Calculated properties

Calculations on the initial uptake of SiCl4 with no inhibitor on clean Ge(100)-p(2×2) with buckled dimers vs. amorphous SiO2 with 4.1 OH/nm² (precursor pressure at the surface 10 Pa) with transition-state theory on r²SCAN+rVV10 (no better than guessing on published processes) (remark: this method missed its lab check on sticking probabilities; first steps on ideal surfaces, not a film's selectivity; one patch of a glass that a learned potential made; the limits are for a further step that takes 1 s or no time; the reference surface relaxed to a lower form; the slab has a lower form; this approach missed its lab check on selectivity; uptake on bare Ge may be too low) yield a lower limit of log10 of the uptake rate on bare Ge over that on SiO2 (500 °C) of 2.9, a lower limit of log10 of the uptake rate on bare Ge over that on SiO2 (600 °C) of 1.3, a upper limit of log10 of the uptake rate on bare Ge over that on SiO2 (500 °C) of 4.7 and a upper limit of log10 of the uptake rate on bare Ge over that on SiO2 (600 °C) of 4.4.